{"compound": "K2Ba6Cr2ZrTiRu4O24", "space_group": "C2/m", "method": "r²SCAN", "gain of the lowest order found, collinear or not, over the try's own [meV per magnetic atom]": 6.2, "gain of a non-collinear order with the crystal held [meV per magnetic atom]": 8.6, "angle between the nearest spins that lie on no one line [°]": 160, "gain of a non-collinear order over the lowest collinear one [meV per magnetic atom]": 6.2, "gain of a non-coplanar order over the lowest flat or collinear one [meV per magnetic atom]": 0.0, "lead of the lowest order, collinear or not, over parallel spins [meV per magnetic atom]": 223}
{"compound": "RuTa2O7", "space_group": "P21/c", "method": "r²SCAN+rVV10", "formation energy [eV/atom]": -2.54}
{"compound": "Ti3CrO", "space_group": "Pm-3m", "method": "r²SCAN", "bulk modulus [GPa]": 147}
{"compound": "GaAlN2", "space_group": "P3m1", "method": "HSE", "calculated band gap [eV]": 4.21}